DFT (r2SCAN) run on NbMoN [P4/nmm, #129], ε_biax = -2% in the (001) plane finished: mean density of states in a window of roughly ±0.2 eV centred on EF = 0.263 states/eV per atom, E_strain = 21.67 meV atom⁻¹, ⟨σ∥⟩ (tension positive) = -14.22 GPa